| compound | symmetry | functional | remark | E_form [eV per atom] |
|---|---|---|---|---|
| orthorhombic Al₅PtTi₂ | Cmmm | MS2 | doubtful: it includes the strain energy of another functional's geometry | -0.6 |
| tetragonal La₂SrO₂F₄ | I4/mmm | BLYP | - | -3.9 |